We ran optB88-vdW//rev-vdW-DF2 on CH3CH2CH3(a) → CH3CH2CH2(a) + H(a) on the Mo(110) facet (remark: the same calculation in rev-vdW-DF2 missed its lab check) and found that its energy barrier for the surface reaction from the adsorbed initial state is 0.85 eV and its transition-state energy referenced to the vapor-phase reactant is 0.41 eV. When wurtzite AlN with Ca on 4.17% of the cation sites and Ge on 4.17% of the cation sites (stress-free, one quasi-random Al44Ca2Ge2N48 cell) is calculated with r²SCAN+rVV10 (remark: this method missed its lab check), the ε∞ perpendicular to c is 4.31 and the optical dielectric constant along the c-axis is 4.48. When the breaking of the Mo-O bond in a cluster model of MoO3, MoO2(OH)-OMoO2OH, on reaction with HBr in the aqueous phase (3 further explicit waters, etchant at 1 mol/L, its parts already together, a path on which the metal first binds the new group) is calculated with ωB97M-V/C-PCM//B3LYP-D4 (remark: this method missed its lab check; the vibrations don't confirm a saddle; the metal has fewer neighbors than in many solids, so may react far more easily than its film; the metal may hold too few waters; ωB97M-V's barriers on metals are below measured ones; forms with a further bridge, which can be much lower, were left out), the overall free-energy barrier ΔG‡ (25 °C, largest climb from the reactants or any earlier minimum) is 41.0 kJ/mol and the log10(k_Eyring/s⁻¹) per bond at 25 °C with 1 mol/L pre-associated etchant is 5.6. When a single gas-phase pair of neutral Xe and Hf atoms (lowest electronic state found, relative to the separate atoms) is calculated with scalar-relativistic LDA (remark: not checked against measurements; lacks spin-orbit coupling, which matters here), the interaction potential at an internuclear distance of 1.2 Å is 134.1 eV, the interaction potential at an internuclear distance of 1.3 Å is 92.36 eV, the interaction potential at an internuclear distance of 1.4 Å is 63.71 eV, the interaction potential at an internuclear distance of 1.5 Å is 43.71 eV, the interaction potential at an internuclear distance of 1.6 Å is 30.16 eV and the interaction potential at an internuclear distance of 1.8 Å is 14.42 eV. We ran HSE06 ΔSCF on r²SCAN+rVV10 geometries on an O atom (in C9H24HfN3O3; bonded to O and C; accepting 2 H bonds from O) of the adsorbed product of the step O-Hf(NEtMe)3* + O3 → O-Hf(NEtMe)2(NMeCHMe-OOOH)* (earlier: Hf(NEtMe)4 binds at O-H and loses NEtMe as HNEtMe) on α-cristobalite SiO2(101) with 4.9 single silanols per nm² (coverage 0.61 per nm²) (remark: not checked against measurements; the product may have lower forms; less sure, as electrons probably drifted into a level that the hole pulls down) and found that its O 1s binding energy shift relative to O bonded to O in gas-phase O3 is -3.24 eV. When a junction of one Al-terminated and one Al2-terminated θ-CuAl2(110) electrode separated by a layer of O with an areal density of 8.2 atoms nm⁻² (listed from the bottom up, close-packed rows parallel) is calculated with r²SCAN + Landauer transport (remark: this method missed its lab check on sharp joins of pure metals; an idealized interface), the specific resistance (resistance × area) is 1.07 fΩ m², the mean electron reflectance is 49.0 % and the Landauer–Büttiker conductance per unit area is 0.4568 ×10¹⁵ S/m². We ran a mean-field microkinetic model on rev-vdW-DF2 (worse than guessing on published processes) on thermal ALD of Ir on Ir(111) from Ir(MeCp)(chd), then CH3CH2I, then H2 (doses: 10 Pa for 2 s then 100 Pa for 10 s then 100 Pa for 10 s, with 5 s purges, chd: 1,3-cyclohexadiene) (remark: this model missed its lab check; the model has no sink for the precursor's carbon, so any that stays limits growth; by-products leave only because the model's crowding weakens their binding; self-limited growth, with solid C favoured) and found that its net number of Ir atoms deposited per unit area per cycle at 400 °C is 0.59 atoms/nm². When an isolated pair of neutral Cu and In atoms (lowest electronic state found, head-on collision, by centre-of-mass energy) is calculated with scalar-relativistic r²SCAN (remark: not checked against measurements), the distance of closest approach at 1 eV is 1.859 Å, the distance of closest approach at 3 eV is 1.762 Å, the distance of closest approach at 10 eV is 1.579 Å, the distance of closest approach at 30 eV is 1.357 Å, the distance of closest approach at 100 eV is 1.100 Å and the distance of closest approach at 300 eV is 0.860 Å. We ran r²SCAN-D4//ωB97X-D3(BJ) on dissociative ionization of gas-phase CHClBr by electron impact to give CClBr⁺ + H + 2e⁻ (remark: not checked against measurements) and found that its minimum energy thermochemically required for the reaction at 0 K is 12.52 eV. When MoOCl4 on Si(100)-(2×1) where every dimer carries one OH on one atom and one H on the other, the OH always on the same side of the row (coverage 0.85 per nm², intact) is calculated with rev-vdW-DF2//r²SCAN+rVV10 (remark: not checked against measurements; the gap nearly closes, so it's sensitive to the cell and method; at best metastable, as a reacted form is lower in r2SCAN+rVV10), the binding energy to the surface (negative if bound) is -1.20 eV. When gaseous AsO2(OH)⁻ (doublet, anion of: hydroxodioxoarsenic) is calculated with ωB97X-D3(BJ), the highest Hirshfeld spin population on one terminal oxygen atom bound to the central arsenic is 0.26 and the Hirshfeld spin density on the hydroxide ligand is 0.09. We ran rev-vdW-DF2 on the reaction SiClF2* → SiClF* + F* on Si-terminated MnP-type RhSi(011) (axes b < a < c) (remark: not checked against measurements) and found that its reaction energy relative to isolated adsorbed species, without coadsorbate interactions is -0.35 eV. When migration of the Si_Nb–V_Nb pair in Nb (Im-3m, no. 229) (path: the lowest for long-range travel) is calculated with GGA-PBEsol (remark: this method makes the host too soft in shear; an unconfirmed saddle; this method missed its lab check), the migration energy Em at ΔV/V0 = -1.5% (hydrostatic) is 0.872 eV, the migration energy Em at ΔV/V0 = +1.5% (hydrostatic) is 0.794 eV, the Em at -2% biaxial (110) in-plane strain, most favourable orientation is 0.857 eV, the Em at +2% biaxial (110) in-plane strain, most favourable orientation is 0.825 eV, the Em under [100] uniaxial stress at -1% strain (most favourable orientation) is 0.856 eV and the Em under [100] uniaxial stress at +1% strain (most favourable orientation) is 0.851 eV. When the dissociation of SiHN(CH3)2* into SiN(CH3)2* and H* on Si-terminated hexagonal MoSi2(10-11) is calculated with harmonic transition-state theory on RPBE//rev-vdW-DF2, the log₁₀ of the forward rate constant kf (s⁻¹) at 200 °C is 5.2, the log₁₀ of the forward rate constant kf (s⁻¹) at 300 °C is 6.7, the log₁₀ of the forward rate constant kf (s⁻¹) at 400 °C is 7.7 and the log10 of the reverse rate constant in s⁻¹ at 300 °C, per site at unit coverages is 0.5. We ran DD-r²SCAN on the vacancy–Ge complex (V_Si–Ge_Si) in β-Si3N4 (in its lowest form at each charge) (remark: not checked against measurements) and found that its E(2-/-) - E_VBM is 2.27 eV, its pressure coefficient of ε(-1/-2) − EV is 0 meV/GPa and its linear pressure coefficient of E_CBM − ε(-1/-2) is 14 meV/GPa. We ran LC-ωPBE-D3(BJ)/SMD//B3LYP-D4 on Ga–P bond cleavage in Ga(OH)2(H2O)-PH2 (a cluster model of GaP) by OH⁻ in aqueous solution (1 further explicit water, etchant at 1 mol/L, hydrolysis) (remark: this method missed its lab check; includes the metal's uptake of water; the metal may hold too few waters; with so few waters the separated reactants lie too high, so the etchant seems too reactive) and found that its G(reactant complex) − G(separated reactants) at 25 °C is -73.2 kJ/mol, its Gibbs free energy of the first transition state (Ga-O bond formation and Ga-P bond cleavage) relative to the separated reactants at 25 °C is 34.2 kJ/mol, its Gibbs energy of the intermediate relative to the separated reactants (with the bond broken and no new group other than water on the metal, 25 °C) is 6.5 kJ/mol and its ΔG of the product complex vs. separated reactants (25 °C) is -88.0 kJ/mol. When the gas-phase allyl/hydride exchange Ni(C3H5)Cp + AlH3 → Ni(H)Cp + AlH2(CH2CHCH2) is calculated with ωB97M-V//ωB97X-D3(BJ) (remark: not checked against measurements; spin-contaminated), the ΔHTS (298 K, singlet, step 1 of 2, vs. separated reactants) is -2.9 kJ/mol. When the N–F complex (N_C–F_C) in 4H-SiC (P6_3mc, no. 186) (in its lowest form at each charge) is calculated with DD-r²SCAN (remark: the pair may not be bound; not checked against measurements), the Ω_rel for q = +2 with EF at the valence-band maximum is 1.5 Å³, the relaxation volume in charge state +2 with the Fermi level at the conduction band minimum is 2.5 Å³, the dE_f/dε_∥ ((001) biaxial strain, tension positive, charge state +2, EF = E_VBM) is -50 meV/%, the minimum ∂E_form/∂ε over orientations, uniaxial tension along [100] with lateral relaxation, charge state +2, Fermi level at Ev is -91 meV/% and the formation energy change per unit tensile strain under [100] uniaxial stress, highest value over orientations, q = +2, EF at the valence band maximum is 107 meV/%. We ran r²SCAN on r²SCAN+rVV10 geometries on a free-standing rutile (P42/mnm) TiO2(101) slab with 6 cation layers (2×1 cell, with 2 × (O replaced by NH) on each face per 50 Å² cell) (remark: not checked against measurements; these methods wrongly put other TiO2 phases below rutile) and found that its energy relative to the bulk rutile (P42/mnm) phase and free NH3 and H2O at 0 K is 405.2 meV per cation. We ran r²SCAN+rVV10 on the reaction Ru(tmm)(CO)3 → Ru(tmm)(CO)2* + CO* (Ru(tmm)(CO)3 = tricarbonyl(trimethylenemethane)ruthenium) at a full inhibitor layer of pyridine (bound by pyridine → C5H4N* + ½ H2; 4.5 per nm²) on clean TiN(100) surface (1.78 nm² cell) (remark: not checked against measurements; an unconfirmed saddle; its electronic state is in doubt; the top may be a constrained point on the way into the layer) and found that its energy of the transition state with respect to the separated reactants is 1.42 eV, its activation barrier relative to the adsorbed state is 1.84 eV and its change in transition-state energy on inhibition, inhibited minus uninhibited, most favourable site on each surface is 2.19 eV. We ran transition-state theory on RPBE-D3(0) on r²SCAN+rVV10 geometries on one He atom on free-standing monolayer 1H-WSe2 with two Se vacancies, one in each face and as close as they can be (remark: not checked against measurements; bonds of the sheet break open; rough, by a factor of ten or more; no tunnelling) and found that its log10 of the permeation rate per pore in s⁻¹ from the gas at 1 bar and 25 °C is -67.9 and its log10 of the permeation rate per pore in s⁻¹ from the gas at 1 bar and 400 °C is -26.4. When the gas-phase protolysis Ni(CH2CHCH2)2 + HCl → Ni(CH2CHCH2)Cl + CH3CHCH2 is calculated with PW6B95-D3(BJ)//ωB97X-D3(BJ) (remark: the same calculation in ωB97M-V missed its lab check on transition metals' reaction enthalpies), the molar reaction enthalpy ΔrH at T = 298 K is -25.3 kJ/mol. We ran DD-RSH-CAM on a Hf-on-Bi substitution in orthorhombic SrBi2Ta2O9 (Cmc2_1, no. 36) (remark: a further charge may be stable; this method missed its lab check) and found that its maximum stable charge state is 1 e and its lowest charge state that is stable is 0.00 e. When benzaldehyde adsorbed on bare W(110) (1.13 nm² cell) is calculated with r²SCAN+rVV10, the μ_cell(after adsorption) − μ_cell(before adsorption), positive for the positive end outward is 0.47 e Å, the work function change upon adsorption is -0.76 eV, the zero-point vibrational energy correction to E_ads is -0.10 eV and the adsorption entropy ΔS_ads at 250 °C and 1 bar, harmonic approximation is -228 J/(mol K).